Relaxed structures from a DFT study of these cases:
- an As vacancy with added H near the interface of pseudomorphic In0.5Ga0.5As on InP(001)
- an As vacancy near the interface of pseudomorphic In0.5Ga0.5As on InP(001)

They can include metastable forms and reference structures, such as a clean host or a free molecule. Learned potentials proposed many of the starting structures, and made any amorphous part.

A periodic cell (As55Ga24HIn72P40, charge -4), relaxed in r2SCAN:
192
Lattice="11.8138 0 0 0 11.8138 0 0 0 35.5036" pbc="T T T"
As 4.356 1.545 0.762
As 10.263 1.545 0.761
As 1.511 4.319 0.764
As 7.418 4.32 0.763
As 4.354 7.45 0.762
As 10.262 7.452 0.762
As 1.512 10.226 0.763
As 7.418 10.226 0.764
In 11.812 -0.001 2.208
Ga 2.951 2.953 2.241
Ga 8.859 2.954 2.237
In 5.904 5.906 2.21
In 11.81 5.904 2.211
Ga 2.95 8.859 2.239
Ga 8.857 8.86 2.241
In 5.903 11.811 2.211
As 1.591 1.465 3.699
As 7.498 1.467 3.694
As 4.294 4.45 3.697
As 10.198 4.45 3.696
As 1.59 7.372 3.696
As 7.497 7.374 3.7
As 4.291 10.357 3.695
As 10.202 10.358 3.696
Ga 2.965 0.026 5.176
Ga 8.868 0.03 5.17
In 0.006 2.98 5.154
In 5.916 2.979 5.155
Ga 2.96 5.934 5.173
Ga 8.871 5.935 5.176
In 0.006 8.885 5.155
In 5.912 8.89 5.155
As 4.321 1.506 6.635
As 10.222 1.509 6.633
As 1.586 4.466 6.631
As 7.494 4.464 6.634
As 4.315 7.414 6.632
As 10.223 7.418 6.636
As 1.588 10.369 6.634
As 7.492 10.38 6.629
In 0.009 0.046 8.114
In 5.929 0.059 8.125
Ga 2.972 3.008 8.089
Ga 8.874 3.006 8.1
In 0.014 5.959 8.116
In 5.918 5.957 8.116
Ga 2.966 8.908 8.099
Ga 8.869 8.921 8.09
As 1.605 1.541 9.559
As 7.508 1.555 9.593
As 4.314 4.478 9.576
As 10.221 4.482 9.576
As 1.599 7.447 9.583
As 7.503 7.459 9.565
As 4.327 10.376 9.569
As 10.211 10.39 9.575
Ga 2.972 0.062 11.014
In 0.019 3.017 11.046
Ga 2.972 5.971 11.045
Ga 8.866 5.987 11.029
Ga 8.875 0.073 11.052
In 5.922 3.045 11.081
In 5.915 8.917 11.074
In 11.804 8.922 11.057
As 4.324 1.52 12.496
As 10.24 1.549 12.517
As 1.595 4.509 12.514
As 7.479 4.586 12.529
As 4.323 7.42 12.536
As 10.217 7.426 12.523
As 1.599 10.415 12.476
As 7.507 10.412 12.517
Ga 2.972 3.015 13.946
Ga 8.87 3.092 13.915
Ga 2.95 8.93 13.948
In 0.052 0.081 13.987
In 5.901 0.055 14.014
In 0.006 5.971 14.024
Ga 8.85 8.91 13.985
In 5.93 6.052 14.124
As 7.537 1.623 15.348
As 4.313 10.33 15.425
As 10.271 10.367 15.383
As 1.622 1.582 15.455
As 4.32 4.431 15.455
As 10.194 4.503 15.471
As 1.601 7.464 15.461
As 7.446 7.633 15.594
Ga 8.867 0.067 16.726
Ga 3.027 0.058 16.849
In 11.773 2.98 16.947
Ga 2.931 5.904 16.889
Ga 8.836 6.045 16.902
In 5.912 2.938 16.95
In 11.786 8.904 16.967
In 5.937 9.25 17.274
H 7.755 11.003 17.424
As 10.251 1.345 18.316
As 7.463 4.544 18.344
As 4.375 7.28 18.292
As 1.596 10.447 18.334
As 4.588 1.185 18.406
As 1.523 4.508 18.377
As 10.121 7.49 18.454
In 6.301 11.052 19.643
In 3.054 2.85 19.832
In 8.802 2.875 19.892
In 5.885 5.912 19.929
In 11.72 5.943 19.916
In 2.955 8.786 19.89
In 0.006 11.782 19.918
In 8.571 9.209 19.992
P 7.299 1.294 21.235
P 1.501 1.467 21.36
P 4.453 4.351 21.376
P 10.319 4.351 21.365
P 1.45 7.345 21.396
P 7.382 7.355 21.417
P 4.465 10.235 21.355
P 10.408 10.303 21.446
In 8.858 0.004 22.794
In 5.947 2.825 22.779
In 0.008 2.912 22.842
In 2.949 5.832 22.817
In 8.845 5.839 22.834
In 2.993 11.754 22.782
In 0.025 8.815 22.903
In 5.87 8.774 22.885
P 4.433 1.416 24.313
P 10.335 1.437 24.33
P 7.372 4.339 24.312
P 1.473 4.382 24.336
P 10.323 7.319 24.336
P 1.52 10.306 24.341
P 7.388 10.299 24.304
P 4.398 7.293 24.358
In 2.953 2.886 25.784
In 8.854 2.899 25.801
In 5.899 5.816 25.79
In 11.801 5.853 25.805
In 2.952 8.802 25.817
In 8.839 8.813 25.783
In 5.907 11.751 25.782
In 11.811 11.76 25.785
P 1.464 1.422 27.28
P 7.37 1.417 27.282
P 4.413 4.361 27.288
P 10.323 4.377 27.29
P 1.458 7.328 27.293
P 7.364 7.32 27.268
P 4.431 10.284 27.288
P 10.324 10.283 27.271
In 5.895 2.893 28.757
In 11.803 2.9 28.755
In 2.941 5.849 28.758
In 8.843 5.859 28.754
In 5.901 8.801 28.754
In 11.793 8.812 28.755
In 2.943 11.759 28.753
In 8.85 11.758 28.752
P 4.407 1.428 30.24
P 10.315 1.431 30.236
P 1.461 4.373 30.241
P 7.367 4.374 30.237
P 4.408 7.338 30.237
P 10.311 7.341 30.238
P 1.461 10.282 30.237
P 7.373 10.278 30.238
In 2.938 2.906 31.732
In 8.845 2.908 31.73
In 5.891 5.862 31.702
In 11.797 5.864 31.7
In 2.937 8.814 31.73
In 8.845 8.815 31.736
In 5.893 11.766 31.7
In 11.799 11.77 31.701
P 1.451 1.415 33.2
P 7.358 1.415 33.197
P 4.412 4.408 33.194
P 10.319 4.41 33.194
P 1.45 7.322 33.198
P 7.357 7.322 33.2
P 4.412 10.314 33.194
P 10.32 10.316 33.195
In 5.895 2.926 34.657
In 11.801 2.926 34.657
In 2.944 5.878 34.706
In 8.851 5.878 34.707
In 5.893 8.831 34.659
In 11.802 8.833 34.658
In 2.945 11.784 34.706
In 8.852 11.786 34.706

A periodic cell (As55Ga24HIn72P40, charge -3, net moment 1 μB), relaxed in r2SCAN:
192
Lattice="11.8138 0 0 0 11.8138 0 0 0 35.5036" pbc="T T T"
As 4.362 1.556 0.764
As 10.27 1.558 0.764
As 1.518 4.327 0.766
As 7.425 4.329 0.765
As 4.362 7.463 0.765
As 10.268 7.463 0.764
As 1.519 10.235 0.765
As 7.425 10.234 0.765
In 5.904 0.001 2.21
In 11.812 0.002 2.211
Ga 2.951 2.955 2.243
Ga 8.857 2.957 2.241
In 5.904 5.909 2.213
In 11.81 5.908 2.21
Ga 2.949 8.862 2.242
Ga 8.857 8.863 2.243
As 1.594 1.468 3.697
As 7.5 1.47 3.692
As 4.296 4.453 3.696
As 10.201 4.454 3.695
As 1.592 7.375 3.694
As 7.499 7.377 3.698
As 4.294 10.361 3.693
As 10.203 10.361 3.694
Ga 2.956 0.02 5.178
Ga 8.863 0.025 5.172
In 0 2.974 5.155
In 5.91 2.974 5.154
Ga 2.955 5.929 5.174
Ga 8.862 5.929 5.178
In 0.001 8.881 5.155
In 5.906 8.884 5.156
As 4.318 1.5 6.631
As 10.218 1.503 6.631
As 1.583 4.461 6.628
As 7.491 4.458 6.632
As 4.311 7.408 6.63
As 10.219 7.412 6.632
As 1.584 10.363 6.632
As 7.488 10.375 6.626
In 0 0.034 8.115
In 5.918 0.046 8.127
Ga 2.96 2.994 8.089
Ga 8.864 2.993 8.101
In 0.005 5.947 8.118
In 5.909 5.945 8.117
Ga 2.956 8.895 8.1
Ga 8.857 8.908 8.09
As 1.597 1.53 9.555
As 7.5 1.544 9.588
As 4.307 4.463 9.569
As 10.214 4.469 9.571
As 1.591 7.436 9.578
As 7.495 7.447 9.562
As 4.319 10.363 9.565
As 10.203 10.376 9.568
Ga 2.961 0.046 11.014
Ga 8.862 0.055 11.05
In 0.009 3.003 11.046
Ga 2.96 5.953 11.042
Ga 8.856 5.971 11.027
In 5.911 3.028 11.081
In 5.905 8.902 11.075
In 11.794 8.909 11.057
As 4.315 1.504 12.492
As 10.231 1.532 12.508
As 1.587 4.495 12.51
As 7.471 4.571 12.522
As 4.314 7.404 12.528
As 10.21 7.41 12.516
As 1.59 10.403 12.471
As 7.498 10.399 12.514
Ga 2.963 2.999 13.946
Ga 8.86 3.073 13.912
Ga 2.941 8.915 13.947
In 5.89 0.04 14.016
In 0.042 0.067 13.987
In 11.812 5.958 14.024
Ga 8.841 8.892 13.982
In 5.921 6.036 14.122
As 7.528 1.609 15.345
As 4.308 10.312 15.424
As 10.262 10.352 15.378
As 1.614 1.568 15.452
As 4.313 4.418 15.451
As 10.187 4.486 15.463
As 1.594 7.452 15.458
As 7.438 7.617 15.586
Ga 8.859 0.053 16.726
Ga 3.02 0.042 16.846
In 11.768 2.969 16.947
Ga 2.927 5.894 16.89
Ga 8.828 6.031 16.897
In 5.907 2.929 16.95
In 11.78 8.894 16.965
In 5.945 9.245 17.278
H 7.743 10.986 17.415
As 10.243 1.336 18.312
As 7.458 4.537 18.341
As 4.374 7.276 18.285
As 1.589 10.44 18.331
As 4.582 1.174 18.401
As 1.519 4.5 18.374
As 10.114 7.481 18.446
In 6.306 11.069 19.66
In 3.054 2.845 19.832
In 8.804 2.876 19.89
In 5.883 5.91 19.925
In 11.72 5.943 19.914
In 2.957 8.784 19.886
In 0.004 11.78 19.916
In 8.567 9.204 19.991
P 7.304 1.304 21.245
P 1.499 1.466 21.358
P 4.452 4.352 21.374
P 10.321 4.354 21.364
P 1.45 7.347 21.393
P 7.379 7.355 21.416
P 4.464 10.236 21.355
P 10.404 10.303 21.443
In 8.864 0.008 22.798
In 5.949 2.835 22.784
In 0.012 2.916 22.842
In 2.951 5.838 22.816
In 8.849 5.845 22.832
In 2.995 11.758 22.782
In 0.028 8.82 22.901
In 5.873 8.779 22.885
P 4.437 1.422 24.314
P 10.341 1.444 24.333
P 7.377 4.349 24.316
P 1.477 4.388 24.337
P 10.327 7.326 24.336
P 1.523 10.312 24.342
P 7.391 10.304 24.306
P 4.401 7.3 24.359
In 2.96 2.896 25.785
In 8.862 2.91 25.803
In 5.907 5.829 25.792
In 11.808 5.863 25.804
In 2.959 8.812 25.818
In 8.847 8.823 25.783
In 0.006 11.77 25.786
In 5.913 11.761 25.782
P 1.473 1.433 27.284
P 7.378 1.428 27.285
P 4.421 4.374 27.29
P 10.332 4.389 27.294
P 1.466 7.339 27.296
P 7.373 7.333 27.273
P 4.439 10.296 27.291
P 10.333 10.295 27.275
In 5.904 2.905 28.758
In 11.812 2.912 28.757
In 2.949 5.862 28.758
In 8.852 5.872 28.757
In 5.91 8.814 28.756
In 11.802 8.823 28.756
In 2.952 11.772 28.756
In 8.858 11.77 28.753
P 4.417 1.444 30.245
P 10.324 1.446 30.24
P 1.472 4.386 30.246
P 7.377 4.387 30.24
P 4.417 7.352 30.24
P 10.32 7.357 30.244
P 1.471 10.294 30.24
P 7.384 10.291 30.243
In 2.947 2.92 31.738
In 8.854 2.921 31.733
In 5.9 5.874 31.701
In 11.806 5.877 31.701
In 2.946 8.827 31.733
In 8.854 8.829 31.741
In 5.902 11.779 31.701
In 11.808 11.783 31.7
P 1.46 1.427 33.202
P 7.368 1.428 33.201
P 4.423 4.425 33.201
P 10.329 4.424 33.198
P 1.46 7.335 33.201
P 7.365 7.334 33.203
P 4.423 10.329 33.198
P 10.331 10.333 33.202
In 5.901 2.935 34.659
In 11.807 2.936 34.658
In 2.948 5.888 34.71
In 8.856 5.888 34.709
In 5.899 8.841 34.66
In 11.808 8.842 34.66
In 2.95 11.794 34.708
In 8.856 11.796 34.711

A periodic cell (As55Ga24HIn72P40, charge -2), relaxed in r2SCAN:
192
Lattice="11.8138 0 0 0 11.8138 0 0 0 35.5036" pbc="T T T"
As 4.369 1.569 0.767
As 10.277 1.571 0.768
As 1.527 4.337 0.768
As 7.434 4.339 0.767
As 4.369 7.476 0.769
As 10.275 7.476 0.767
As 1.528 10.245 0.767
As 7.434 10.244 0.767
In 5.904 0.004 2.212
In 11.812 0.005 2.213
Ga 2.95 2.958 2.246
Ga 8.857 2.96 2.245
In 5.905 5.912 2.214
In 11.81 5.911 2.212
Ga 2.949 8.865 2.245
Ga 8.857 8.865 2.246
As 1.596 1.471 3.694
As 7.502 1.473 3.689
As 4.298 4.455 3.692
As 10.204 4.457 3.693
As 1.594 7.378 3.691
As 7.502 7.379 3.695
As 4.296 10.363 3.691
As 10.206 10.364 3.691
Ga 2.949 0.013 5.18
Ga 8.855 0.017 5.173
In 5.903 2.967 5.155
In 11.808 2.968 5.156
Ga 2.947 5.921 5.175
Ga 8.855 5.922 5.18
In 5.899 8.878 5.156
In 11.808 8.874 5.155
As 4.314 1.492 6.628
As 10.214 1.495 6.627
As 1.578 4.454 6.625
As 7.486 4.451 6.629
As 4.308 7.4 6.625
As 10.215 7.405 6.629
As 1.579 10.356 6.628
As 7.483 10.368 6.622
In 5.907 0.032 8.128
In 11.803 0.021 8.117
Ga 2.949 2.979 8.089
Ga 8.852 2.977 8.099
In 5.899 5.932 8.119
In 11.809 5.934 8.12
Ga 2.945 8.88 8.098
Ga 8.845 8.893 8.09
As 1.589 1.518 9.55
As 7.492 1.53 9.582
As 4.299 4.447 9.562
As 10.206 4.452 9.562
As 1.583 7.424 9.573
As 7.487 7.434 9.557
As 4.31 10.346 9.557
As 10.195 10.36 9.561
Ga 2.949 0.029 11.011
Ga 8.85 0.037 11.046
In 11.813 2.988 11.047
Ga 2.95 5.936 11.039
Ga 8.845 5.951 11.024
In 5.901 3.011 11.081
In 5.894 8.887 11.075
In 11.786 8.894 11.058
As 4.306 1.486 12.484
As 10.222 1.513 12.5
As 1.579 4.481 12.504
As 7.463 4.554 12.515
As 4.305 7.386 12.52
As 10.204 7.391 12.505
As 1.582 10.39 12.467
As 7.489 10.385 12.508
Ga 2.954 2.982 13.944
Ga 8.85 3.054 13.91
Ga 2.934 8.899 13.947
In 5.879 0.024 14.017
In 0.033 0.052 13.986
In 11.804 5.943 14.024
Ga 8.834 8.873 13.976
In 5.912 6.018 14.119
As 7.519 1.593 15.341
As 1.606 1.555 15.449
As 4.305 4.402 15.446
As 4.305 10.292 15.425
As 10.255 10.336 15.369
As 10.181 4.469 15.457
As 1.587 7.439 15.454
As 7.431 7.6 15.575
Ga 8.851 0.034 16.723
Ga 3.015 0.027 16.843
In 5.904 2.918 16.95
In 11.761 2.957 16.948
Ga 2.923 5.885 16.889
Ga 8.821 6.019 16.889
In 11.775 8.885 16.963
In 5.962 9.242 17.281
H 7.73 10.954 17.393
As 10.233 1.325 18.308
As 7.452 4.531 18.337
As 4.373 7.275 18.275
As 1.583 10.433 18.328
As 4.577 1.163 18.397
As 1.513 4.493 18.371
As 10.105 7.474 18.439
In 6.31 11.092 19.688
In 3.052 2.842 19.832
In 8.805 2.877 19.887
In 5.878 5.91 19.921
In 11.719 5.943 19.912
In 2.958 8.781 19.881
In 0.001 11.779 19.914
In 8.562 9.201 19.989
P 7.309 1.317 21.258
P 1.497 1.466 21.358
P 4.451 4.354 21.373
P 10.321 4.356 21.363
P 1.45 7.35 21.391
P 7.375 7.357 21.413
P 4.461 10.237 21.356
P 10.399 10.305 21.44
In 8.869 0.013 22.803
In 5.949 2.847 22.791
In 0.015 2.922 22.842
In 2.953 5.843 22.814
In 8.852 5.853 22.831
In 2.997 11.764 22.784
In 0.029 8.826 22.898
In 5.875 8.784 22.887
P 4.439 1.43 24.317
P 10.346 1.452 24.337
P 1.481 4.396 24.339
P 7.382 4.36 24.32
P 10.331 7.334 24.337
P 1.524 10.318 24.343
P 7.395 10.311 24.309
P 4.404 7.306 24.361
In 2.967 2.908 25.788
In 8.869 2.922 25.805
In 5.913 5.841 25.794
In 0.001 5.874 25.804
In 2.965 8.823 25.819
In 8.855 8.834 25.786
In 0.014 11.781 25.788
In 5.92 11.772 25.783
P 1.481 1.446 27.29
P 7.386 1.441 27.289
P 4.43 4.387 27.296
P 10.341 4.403 27.299
P 7.381 7.346 27.279
P 1.473 7.351 27.3
P 4.447 10.309 27.296
P 10.342 10.308 27.28
In 0.008 2.926 28.759
In 5.913 2.918 28.76
In 2.958 5.876 28.76
In 8.862 5.886 28.759
In 5.919 8.828 28.758
In 11.812 8.837 28.759
In 2.961 11.786 28.758
In 8.867 11.784 28.755
P 10.333 1.462 30.246
P 7.389 4.401 30.246
P 4.426 7.369 30.246
P 1.482 10.308 30.246
P 7.394 10.305 30.248
P 4.426 1.46 30.251
P 1.483 4.4 30.251
P 10.329 7.373 30.25
In 2.957 2.935 31.742
In 8.863 2.936 31.738
In 0.002 5.891 31.7
In 5.909 5.888 31.7
In 2.956 8.842 31.738
In 8.863 8.844 31.745
In 0.003 11.797 31.7
In 5.912 11.793 31.701
P 1.469 1.441 33.207
P 7.377 1.442 33.206
P 4.435 4.442 33.207
P 10.341 4.442 33.206
P 1.469 7.349 33.206
P 7.375 7.348 33.207
P 4.435 10.347 33.205
P 10.343 10.35 33.208
In 0.001 2.946 34.66
In 5.908 2.946 34.661
In 2.954 5.9 34.713
In 8.861 5.9 34.712
In 0.001 8.853 34.661
In 5.907 8.852 34.661
In 2.955 11.806 34.712
In 8.862 11.808 34.714

A periodic cell (As55Ga24HIn72P40, charge +1, net moment 1 μB), relaxed in r2SCAN:
192
Lattice="11.8138 0 0 0 11.8138 0 0 0 35.5036" pbc="T T T"
As 4.372 1.57 0.77
As 10.28 1.571 0.771
As 1.531 4.336 0.771
As 7.438 4.337 0.771
As 4.372 7.477 0.771
As 10.279 7.478 0.77
As 1.531 10.243 0.771
As 7.438 10.243 0.77
In 0.003 0.005 2.207
In 5.909 0.004 2.206
Ga 2.955 2.957 2.242
Ga 8.862 2.958 2.242
In 0.002 5.911 2.206
In 5.909 5.911 2.208
Ga 2.955 8.864 2.243
Ga 8.862 8.865 2.242
As 1.605 1.465 3.691
As 7.511 1.465 3.689
As 4.306 4.454 3.689
As 10.213 4.455 3.69
As 1.604 7.371 3.689
As 7.511 7.373 3.691
As 4.307 10.361 3.689
As 10.213 10.362 3.689
In 0.005 2.964 5.137
In 5.912 2.963 5.134
In 0.005 8.87 5.134
In 5.913 8.872 5.139
Ga 2.96 0.009 5.165
Ga 8.866 0.012 5.164
Ga 2.958 5.915 5.164
Ga 8.866 5.918 5.165
As 4.325 1.489 6.619
As 10.229 1.492 6.62
As 1.594 4.44 6.622
As 7.5 4.44 6.617
As 4.322 7.396 6.618
As 10.231 7.399 6.619
As 1.594 10.345 6.617
As 7.502 10.352 6.622
In 0.011 0.015 8.084
In 5.917 0.02 8.093
Ga 2.963 2.966 8.072
Ga 8.868 2.973 8.072
In 0.009 5.925 8.089
In 5.914 5.921 8.084
Ga 2.96 8.873 8.071
Ga 8.871 8.88 8.072
As 1.607 1.497 9.547
As 10.223 4.444 9.55
As 7.508 7.412 9.542
As 4.319 10.345 9.547
As 7.512 1.51 9.556
As 4.318 4.441 9.55
As 1.606 7.406 9.555
As 10.232 10.35 9.551
Ga 2.967 0.016 10.997
Ga 8.88 0.03 10.997
In 0.015 2.975 11.009
In 5.916 2.983 11.026
Ga 2.961 5.919 11.005
Ga 8.869 5.939 10.991
In 0.016 8.881 11.022
In 5.912 8.875 11.014
As 4.324 1.482 12.477
As 10.245 1.493 12.478
As 1.598 4.46 12.485
As 7.506 4.493 12.481
As 4.329 7.384 12.487
As 10.236 7.388 12.48
As 1.609 10.372 12.489
As 7.507 10.374 12.46
In 5.95 0.048 13.947
Ga 2.965 2.97 13.915
Ga 8.885 3.006 13.893
Ga 2.958 8.862 13.917
Ga 8.899 8.919 13.886
In 0.025 0.035 13.972
In 0.013 5.927 13.972
In 5.909 5.93 13.993
As 1.63 1.524 15.427
As 7.538 1.567 15.364
As 4.311 4.406 15.429
As 10.225 4.432 15.419
As 1.6 7.432 15.428
As 7.571 7.456 15.422
As 10.228 10.345 15.394
As 4.327 10.364 15.397
Ga 8.818 0.012 16.78
Ga 2.92 5.885 16.843
In 5.751 8.695 16.78
Ga 2.964 0.01 16.866
In 5.93 2.948 16.899
In 11.799 2.942 16.905
Ga 8.873 5.914 16.873
In 11.797 8.889 16.907
H 7.779 10.968 17.636
As 4.476 1.288 18.342
As 10.249 1.349 18.29
As 1.524 4.509 18.349
As 7.453 4.526 18.334
As 1.543 10.439 18.332
As 4.33 7.245 18.388
As 10.199 7.377 18.359
In 11.789 0 19.917
In 2.983 2.895 19.881
In 8.871 2.925 19.867
In 11.77 5.923 19.94
In 2.912 8.856 19.911
In 5.908 5.859 19.962
In 8.713 8.889 19.972
In 5.974 11.642 19.974
P 7.395 1.439 21.353
P 1.461 1.477 21.374
P 4.422 4.37 21.392
P 10.33 4.387 21.38
P 1.448 7.384 21.397
P 7.324 7.358 21.449
P 4.416 10.255 21.426
P 10.306 10.319 21.37
In -0.001 2.94 22.886
In 5.894 2.897 22.873
In 2.937 5.878 22.86
In 8.862 5.861 22.878
In 11.779 8.836 22.886
In 2.929 11.803 22.863
In 8.861 11.803 22.882
In 5.875 8.822 22.957
P 4.414 1.441 24.346
P 1.47 4.416 24.35
P 7.37 4.388 24.337
P 10.314 7.356 24.35
P 1.455 10.321 24.336
P 10.334 1.462 24.35
P 4.392 7.335 24.374
P 7.38 10.328 24.355
In 2.946 2.934 25.832
In 8.853 2.931 25.839
In 5.897 5.867 25.835
In 11.804 5.89 25.835
In 2.926 8.841 25.838
In 8.847 8.842 25.841
In 5.896 11.793 25.841
In 11.805 11.798 25.836
P 1.468 1.459 27.302
P 7.372 1.458 27.305
P 4.42 4.405 27.309
P 10.327 4.415 27.302
P 1.458 7.366 27.31
P 7.369 7.357 27.298
P 4.414 10.318 27.3
P 10.329 10.321 27.303
In 5.901 2.936 28.792
In 11.807 2.94 28.784
In 2.946 5.892 28.789
In 8.852 5.893 28.789
In 5.896 8.841 28.78
In 11.802 8.848 28.792
In 2.946 11.8 28.79
In 8.853 11.798 28.79
P 4.417 1.47 30.26
P 10.324 1.473 30.255
P 1.474 4.409 30.257
P 7.382 4.41 30.258
P 4.416 7.378 30.256
P 10.321 7.379 30.259
P 1.474 10.317 30.258
P 7.378 10.312 30.252
In 5.902 5.898 31.718
In 11.809 5.898 31.718
In 5.903 11.802 31.718
In 11.809 11.806 31.718
In 2.949 2.945 31.76
In 8.857 2.945 31.76
In 2.949 8.852 31.759
In 8.853 8.852 31.76
P 1.466 1.446 33.213
P 7.373 1.445 33.212
P 4.431 4.447 33.212
P 10.338 4.447 33.213
P 1.466 7.353 33.213
P 7.371 7.353 33.214
P 4.431 10.353 33.213
P 10.337 10.354 33.212
In -0.001 2.951 34.667
In 5.906 2.95 34.666
In 2.952 5.904 34.721
In 8.859 5.904 34.721
In 5.905 8.857 34.668
In 11.812 8.858 34.666
In 2.952 11.811 34.72
In 8.86 11.811 34.721

A periodic cell (As55Ga24HIn72P40, charge +2), relaxed in r2SCAN:
192
Lattice="11.8138 0 0 0 11.8138 0 0 0 35.5036" pbc="T T T"
As 4.373 1.573 0.762
As 10.28 1.574 0.762
As 1.532 4.338 0.762
As 7.438 4.338 0.762
As 4.372 7.48 0.762
As 10.279 7.481 0.762
As 1.532 10.245 0.762
As 7.439 10.245 0.761
In 0.002 0.006 2.192
In 5.909 0.005 2.191
Ga 2.955 2.958 2.23
Ga 8.862 2.96 2.229
In 0.001 5.912 2.19
In 5.908 5.912 2.192
Ga 2.954 8.865 2.229
Ga 8.861 8.866 2.229
As 1.604 1.464 3.679
As 7.511 1.464 3.676
As 4.305 4.455 3.678
As 10.212 4.457 3.677
As 1.603 7.37 3.677
As 7.51 7.372 3.678
As 4.306 10.362 3.676
As 10.212 10.364 3.677
Ga 2.958 0.008 5.146
Ga 8.865 0.012 5.146
In 0.004 2.964 5.114
In 5.91 2.961 5.113
Ga 2.956 5.915 5.146
Ga 8.864 5.918 5.145
In 0.002 8.869 5.113
In 5.908 8.87 5.116
As 4.323 1.489 6.604
As 10.229 1.493 6.604
As 1.592 4.437 6.605
As 7.498 4.438 6.599
As 4.319 7.397 6.604
As 10.228 7.399 6.604
As 1.592 10.342 6.6
As 7.498 10.348 6.602
Ga 2.961 2.965 8.048
Ga 8.867 2.973 8.047
Ga 2.954 8.87 8.048
Ga 8.864 8.879 8.044
In 0.011 0.015 8.056
In 5.914 0.014 8.065
In 0.006 5.922 8.062
In 5.91 5.915 8.058
As 1.605 1.494 9.53
As 7.509 1.507 9.531
As 4.314 4.439 9.533
As 10.223 4.443 9.533
As 1.602 7.399 9.537
As 7.505 7.406 9.52
As 4.311 10.345 9.528
As 10.227 10.35 9.525
Ga 2.966 0.017 10.973
Ga 8.884 0.035 10.96
In 0.018 2.977 10.983
In 5.908 2.97 10.992
Ga 2.955 5.913 10.981
Ga 8.868 5.94 10.961
In 0 8.873 10.983
In 5.895 8.858 10.978
As 7.498 4.487 12.448
As 7.501 10.37 12.413
As 4.321 1.481 12.467
As 10.245 1.492 12.462
As 1.597 4.454 12.473
As 4.319 7.375 12.473
As 10.232 7.385 12.465
As 1.6 10.357 12.454
Ga 8.897 3.029 13.85
Ga 8.852 8.904 13.832
In 0.048 0.04 13.931
In 5.935 0.004 13.9
Ga 2.962 2.967 13.902
In 0.01 5.923 13.95
Ga 2.933 8.85 13.886
In 5.9 5.906 13.961
As 7.493 1.582 15.328
As 1.629 1.521 15.424
As 4.309 4.394 15.424
As 10.222 4.434 15.412
As 1.593 7.42 15.42
As 7.561 7.442 15.395
As 10.243 10.29 15.368
As 4.299 10.357 15.366
Ga 9.18 0.319 16.486
In 5.64 8.585 16.671
Ga 2.909 5.869 16.837
Ga 2.972 0.011 16.86
In 0.012 2.977 16.895
In 5.919 2.964 16.932
Ga 8.874 5.924 16.863
In 0.012 8.872 16.937
As 4.502 1.261 18.347
As 10.273 1.378 18.344
As 7.454 4.547 18.329
As 1.562 10.442 18.331
As 1.529 4.513 18.37
As 4.31 7.226 18.396
As 10.176 7.401 18.361
H 7.347 10.276 19.349
In 3.004 2.885 19.893
In 8.836 2.967 19.898
In 11.76 5.944 19.949
In 2.923 8.864 19.928
In 0.013 11.785 19.946
In 5.915 5.872 19.977
In 8.723 8.929 20.002
In 6.005 11.648 20.02
P 1.469 1.485 21.379
P 7.4 1.458 21.378
P 4.43 4.378 21.393
P 10.336 4.398 21.384
P 1.452 7.393 21.398
P 7.337 7.381 21.441
P 4.429 10.268 21.428
P 10.319 10.329 21.391
In 8.874 0.006 22.909
In 0.005 2.949 22.898
In 5.896 2.915 22.898
In 2.94 5.884 22.867
In 8.864 5.88 22.886
In 11.791 8.841 22.907
In 2.941 11.81 22.876
In 5.881 8.828 22.97
P 7.378 4.406 24.338
P 1.466 10.33 24.339
P 4.419 1.45 24.353
P 10.345 1.476 24.361
P 1.475 4.424 24.351
P 4.396 7.34 24.374
P 10.32 7.364 24.355
P 7.386 10.336 24.357
In 2.949 2.942 25.843
In 8.857 2.946 25.849
In 5.901 5.877 25.845
In 11.809 5.896 25.845
In 2.932 8.848 25.847
In 0.001 11.804 25.847
In 8.852 8.851 25.851
In 5.903 11.8 25.851
P 1.474 1.467 27.305
P 7.378 1.468 27.305
P 4.425 4.413 27.309
P 10.332 4.424 27.305
P 1.463 7.373 27.309
P 7.373 7.366 27.299
P 4.42 10.324 27.3
P 10.335 10.329 27.303
In 5.904 2.942 28.795
In 11.81 2.946 28.79
In 2.949 5.899 28.792
In 8.855 5.901 28.794
In 5.899 8.848 28.786
In 11.806 8.854 28.795
In 2.951 11.805 28.794
In 8.857 11.806 28.792
P 7.383 10.32 30.25
P 4.421 1.476 30.258
P 10.327 1.479 30.254
P 1.477 4.415 30.255
P 7.385 4.416 30.256
P 4.419 7.385 30.255
P 10.324 7.386 30.258
P 1.478 10.323 30.256
In 5.904 5.903 31.716
In 11.811 5.903 31.716
In 5.906 11.807 31.716
In 11.811 11.811 31.716
In 2.951 2.949 31.758
In 8.858 2.95 31.758
In 2.951 8.856 31.758
In 8.855 8.858 31.758
P 7.375 1.45 33.207
P 1.468 1.451 33.208
P 4.433 4.452 33.207
P 10.34 4.452 33.208
P 1.467 7.357 33.208
P 7.373 7.358 33.208
P 4.433 10.358 33.208
P 10.339 10.359 33.206
In 2.953 0 34.713
In 8.86 0.001 34.713
In 0 2.954 34.659
In 5.907 2.953 34.658
In 2.953 5.907 34.713
In 8.86 5.908 34.713
In 5.906 8.86 34.66
In 11.812 8.861 34.658
